Simulation summary

According to r2SCAN, La₃AuO₆ in P2/m has a ΔH_f of -3.0 eV atom⁻¹.